| Crystal | Symmetry | Functional | Maximum on-site magnetic moment [μB] | Magnetic polarization J [T] | E(lowest non-FM order) − E(FM) [meV per magnetic atom] |
|---|---|---|---|---|---|
| Li2FeTiO4 | Cm | DFT-r2SCAN | 3.43 | 0.00 | -122 |